Compound & Space group & System & Theory & Remark & Ni-Al bond length (most elongated bond of this type) under a shear strain of 21% [Å] & Ni-Al bond length (most elongated bond of this type) under a shear strain of 24.5% [Å] & Ni-Al bond length (most elongated bond of this type) under a shear strain of 28% [Å] & Ni-Al bond length (most elongated bond of this type) under a shear strain of 31.5% [Å] \\
\hline
cubic NiAl & #221 & under a constant hydrostatic pressure of 4 GPa, in shear on (110) along [001], other stresses relaxed, stress and strain counted from the hydrostatic state & DFT (r2SCAN) & past the first instability in r2SCAN & 2.784 & 2.847 & 2.910 & 2.973 \\